Computed values

rhombohedral ordered InAl₀.₂₅Ga₀.₇₅O₃ (R3) by MACE-MPA-0 (machine-learned potential) (remark: doubtful: the cell and its end members may not have kept one structure) => energy of mixing from InAlO3 and InGaO3 in the R32 structure 0.557 meV/atom